orthorhombic hafnium oxide in No. 29, W_Hf, charge -2, spin 1, about C1 symmetry, nucleus: W with 6 O at 2.09 to 2.32 Å and 1 Hf at 2.88 Å, part of the defect and with the most spin by PBEsol on HSE06 geometries (remark: transition-metal guests' couplings missed their lab check; this charge is never the stable one; much of the isotropic part may be the PAW potential's error; the PAW potential made test molecules' isotropic parts too large; the electron may be partly the host's own; the orbital term is left out, and may be large; the isotropic part lacks core polarization) -> ¹⁸³W isotropic hyperfine coupling constant -80.3 MHz
amorphous In-Ga mixed oxide with a molar In-to-Ga ratio of 1:2, Ga atom (bonded to 4 O at 1.82 to 1.89 Å), undefected host, quenched structure no. 6 by LAK on r2SCAN geometries (remark: such values missed their lab check; a learned potential made the glass) -> ⁷¹Ga quadrupolar coupling constant C_Q 23.7 MHz
AlH2(C5H5)(ads) → AlH(C5H5)(ads) + H(ads) on CoAl(110) with mixed Al/Co termination by harmonic transition-state theory on optB88-vdW//rev-vdW-DF2 (remark: the same calculation in rev-vdW-DF2 missed its lab check on barriers; an adsorbate's ring lies on the surface, and has nearly left its metal) -> log10 of the forward rate constant in s⁻¹ at 200 °C 12.8, log10 of the forward rate constant in s⁻¹ at 300 °C 12.8, log10 of the forward rate constant in s⁻¹ at 400 °C 12.9, 300 °C reverse rate constant per site at unit coverages, log10(k/s⁻¹) 12.6
cubic zirconium carbide in No. 225, Pd in solid solution, chemical potentials bounded by the elemental phases or spontaneous vacancy formation, competing compounds not considered by optB86b-vdW on r2SCAN geometries (remark: the same calculation in r2SCAN missed its lab check) -> equilibrium Ea for C-vacancy-assisted diffusion from the ground-state site, Zr-rich 3.01 eV, C-rich equilibrium activation enthalpy of diffusion via V_C, with its most stable site as the zero of energy 4.28 eV
rhombohedral alumina in No. 167, (01-12) cleavage with H occupying interstitial sites on the fracture plane, α-Al2O3-type structure, 4.1 H atoms/nm² = 1 per 2D primitive cell, no net charge, split between atomic layers 1.35 Å apart to give two O-terminated faces by r²SCAN (remark: not checked against measurements; may depend on the slab's thickness) -> change in relaxed work of separation per H atom (bulk-to-surface segregation energy, negative if embrittling) -2.09 eV, relative change in relaxed cleavage energy compared with the pristine crystal -34.9 %, relaxed cleavage energy (sum over both faces) 2.56 J m⁻²
clean Ta(110), F atom (in F3Si; bonded to Si, and to Ta of the surface; one of 2 alike) of reacted SiF4 (split into F3Si (on Ta) and F (on Ta)), 0.81 nm⁻² coverage by PBEsol ΔSCF on r2SCAN+rVV10 geometries (remark: its lab check passed, but had no case like this; other products may be lower) -> EB(F 1s) (EF = 0, calibrated to one experimental line) 685.87 eV
gaseous AlMe(acac), name: (acetylacetonato)(methyl)aluminium by binary-encounter-Bethe (BEB) theory on G0W0 levels//ωB97X-D3(BJ) (remark: not checked against measurements) -> total electron-impact ionization cross section at 8 eV 0.436 Å², total electron-impact ionization cross section at 10 eV 0.993 Å², total electron-impact ionization cross section at 12 eV 1.93 Å², total electron-impact ionization cross section at 15 eV 3.95 Å², total electron-impact ionization cross section at 20 eV 8.55 Å², total electron-impact ionization cross section at 30 eV 15.3 Å²
amorphous In-Ga-Zn oxide (In:Ga:Zn = 3:1:1), O atom (bonded to 1 In, 1 Ga and 1 Zn; 2.53 Å from the defect) at interstitial H (charge -1; as H on metal; nearest metals In at 1.9 Å, In at 1.9 Å, Ga at 3.2 Å, Ga at 3.3 Å and Ga at 3.3 Å) by LAK on r2SCAN geometries (remark: such values missed their lab check; a learned potential made the glass; usually not the lowest form at this charge) -> C_Q (e²qQ/h) of ¹⁷O 4.21 MHz
CoSi2 in Fm-3m, dissolved Hf, rich limits set by the pure elements or spontaneous vacancies, ignoring other compounds by r²SCAN (remark: this method missed its lab check; this route is in doubt) -> Co-rich equilibrium activation enthalpy of diffusion via V_Co, with its most stable site as the zero of energy 6.63 eV, equilibrium Ea for Co-vacancy-assisted diffusion from the ground-state site, Si-rich 3.56 eV
amorphous oxide with a metal composition of In:Ga:Zn = 10:1:1, O atom (bonded to 3 In; 3.88 Å from the defect) at an O vacancy holding one H (charge -1; as H on metal; the missing O was bonded to 4 In; nearest metals In at 1.7 Å, In at 1.9 Å, In at 2.6 Å, In at 2.6 Å and In at 4.0 Å) by r²SCAN (remark: such values missed their lab check; a learned potential made the glass; it may ionize in a larger cell; metals trap two of the electrons, and in HSE06 such forms are almost never as stable as charge +1) -> C_Q (e²qQ/h) of ¹⁷O 3.69 MHz, asymmetry parameter of the nuclear quadrupole interaction 0.28
GaAl3P4 in P-43m, I on P's site, an ordered alloy by r2SCAN with HSE06 band edges (remark: a further charge may be stable) -> maximum stable charge state 2 e, lowest stable charge state q 0.00 e
HfO2/SiO2 on Si0.75Ge0.25(001) pseudomorphically strained to Si, O atom (bonded to 2 Si at 1.59 to 1.66 Å with an angle of 150°; 2.5 Å from the defect's centre; 1.0 Å into the amorphous SiO2 from the Si0.75Ge0.25/SiO2 interface at the channel's upper face) at an O vacancy with added F (charge -1; 0.6 Å into the amorphous SiO2 from the Si0.75Ge0.25/SiO2 interface at the channel's upper face) in a stack by PBEsol ΔSCF on HSE06 geometries (remark: atoms' shifts narrowly missed their lab check; one small model of the interface; the alloy is an ordered stand-in) -> O 1s core-level shift (CLS) referenced to the same atom in the defect-free cell -0.41 eV, initial-state term of ΔEB(O 1s) relative to the same atom in the defect-free model -0.26 eV, O 1s chemical shift due to final-state effects, relative to the same atom in the defect-free system -0.15 eV
the reaction cyclo[CH2CH2CH2CH2CH2CH]* → cyclo[CH2CH2CH2CH2CHCH]* + H* on Ir(100) by rev-vdW-DF2 (remark: not checked against measurements) -> energy of reaction with all species adsorbed separately -0.59 eV
H-covered AlN(0001) surface, reaction N2H4(g) + H* → N2H3* + H2(g) (exchange with a surface group; the molecule's H atom bonds to the surface group's H atom, and the rest of the molecule stays on the surface) at a surface Al atom, H atop 3 of 4 outermost atoms, 1.00 nm² lateral cell by HSE06-D3(BJ)//r2SCAN+rVV10 (remark: its k-points omit Γ, so the gap may be too wide; other bonds change too) -> calculated thin-slab band gap including surface states after the reaction and removal of any gaseous product 5.06 eV, top of the slab's occupied states referenced to vacuum after the step once any gaseous product has left -7.48 eV, lowest unoccupied eigenvalue of the final-state slab (E_vac = 0, any gas-phase product removed) -2.42 eV
vacant Si site near the interface of SiO2 on 4H-SiC(1-100), in 4H-SiC, 3.7 Å from interface 1, site coordinated by 4 C by r²SCAN (remark: one site in one model; the defect moves or rebonds away from this site; the same calculation in HSE06 missed its lab check) -> position of the +2/+1 charge transition level relative to the valence-band maximum of 4H-SiC 0.82 eV, position of the +1/0 charge transition level relative to the valence-band maximum of 4H-SiC 1.59 eV, position of the 0/-1 charge transition level relative to the valence-band maximum of 4H-SiC 1.16 eV
cuprite (cuprous oxide), nearest-neighbor Zn_Cu–Zn_Cu pair, minimum-energy configuration at every charge state by HSEsol (remark: not checked against measurements) -> defect relaxation volume for q = 0 4.4 Å³, min. slope of formation energy vs. (001) biaxial tensile strain across orientational variants of the defect, charge 0 -39 meV/%, maximum dE_f/dε over defect orientations for biaxial tensile strain in the (001) plane, charge state 0 6 meV/%, dE_f/dε for uniaxial stress ∥ [110] (ε > 0 in tension, q = 0, min. over orientations) -32 meV/%, maximum ∂E_form/∂ε over orientations, uniaxial tension along [110] with lateral relaxation, charge state 0 8 meV/%
Pd2Si in P-62m, Cd migration by the vacancy mechanism, on Pd's site, paired with a vacancy of Pd by optB86b-vdW on r2SCAN geometries (remark: not checked against measurements) -> solute–vacancy binding energy (positive = attractive) 0.13 eV
Si–N bond cleavage by HF2⁻ at SiF2-NH in the SiF2NH(SiH2NH)3 ring (silicon nitride cluster model) in aqueous solution, 3 extra explicit H2O, [etchant] = 1 M, associative pathway by PBE0-D3(BJ)/SMD//B3LYP-D4 (remark: this method missed its lab check; ωB97M-V's Si-N barriers are far below those from measured etch rates) -> activation free energy at 25 °C (largest rise from the reactants or any earlier minimum) 38.4 kJ mol⁻¹, per-bond log10 TST rate (rate in s⁻¹) for 1 M etchant at T = 25 °C 6.1
hexagonal La2O3 in P-3m1, Sc on La's site, charge +1, spin 1/2, about Cs symmetry, nucleus: La with 7 O at 2.30 to 2.74 Å, 2.74 Å from the atom with the most spin by HSE06 -> atomic spin population (Voronoi partitioning) 0.008 electrons, atomic s spin population ρs (PAW sphere) 0.001 electrons, integrated p spin density inside the atomic PAW sphere 0.007 electrons, d contribution to the site's PAW-sphere spin magnetisation -0.002 electrons, atomic f spin population ρf (PAW sphere) 0.002 electrons
single Fe atom adsorbed on Ag(100) by r2SCAN+rVV10 -> shortest distance to an Ag atom at the transition state of the lowest-barrier hop 2.54 Å, zTS − z_top(clean) for the lowest-barrier hop 1.97 Å, Bader charge at the transition state of the lowest-barrier hop 0.29 e, Hirshfeld spin moment (absolute value) of the diffusing adatom at the top of the lowest hopping barrier 3.58 μ_B
the reaction HCOOH* → HCOO* + H* on Mo(110) precovered with 2.7 N(CH3)2 per nm², 1.12 nm² cell by harmonic transition-state theory on optB88-vdW//rev-vdW-DF2 (remark: the same calculation in rev-vdW-DF2 missed its lab check on clean surfaces' barriers; any barrier to entering the layer is left out) -> log10 of the unblocked reaction probability per gas-surface encounter at 300 °C (no blocking by the layer) 0.0
GaN with dual cation substitution by Zn (16.7%) and Hf (16.7%) in the layered-hexagonal (h-BN-type) phase, layers held planar, epitaxially strained to the (0001) plane of the wurtzite phase at -2% biaxial strain, single Ga32Zn8Hf8N48 SQS by r2SCAN+rVV10 (remark: not checked against measurements) -> ΔE vs. wurtzite film 474.7 meV per formula unit
amorphous Ga-Zn mixed oxide with a molar Ga-to-Zn ratio of 5:1, Ga atom (bonded to 4 O; to 5 O without the defect; 1.93 Å from the defect) at an O vacancy (charge +2; the missing O was bonded to 3 Ga; nearest metals Ga at 1.8 Å, Ga at 1.9 Å, Ga at 2.6 Å, Ga at 3.2 Å and Ga at 3.3 Å) by HSE06 on r2SCAN geometries (remark: such values missed their lab check; a learned potential made the glass; includes a lasting rearrangement of the glass) -> ⁷¹Ga quadrupolar coupling constant C_Q 18.1 MHz
amorphous In-Ga mixed oxide with a molar In-to-Ga ratio of 1:5, O atom (bonded to 3 Ga; 3.07 Å from the defect) at an O vacancy holding one H (charge -1; as H on metal; the missing O was bonded to 3 Ga; nearest metals Ga at 1.6 Å, Ga at 1.8 Å, Ga at 2.5 Å, Ga at 3.4 Å and Ga at 3.6 Å) by r²SCAN (remark: such values missed their lab check; a learned potential made the glass; metals trap two of the electrons, and in HSE06 such forms are almost never as stable as charge +1) -> C_Q (e²qQ/h) of ¹⁷O 4.96 MHz, asymmetry parameter of the nuclear quadrupole interaction 0.13